DFT results

| formula | space group | method | heat of formation [eV per atom] |
|---|---|---|---|
| Cd$_3$TeSe$_2$ | Cmc2$_1$ | DFT (PBE) | -0.55 |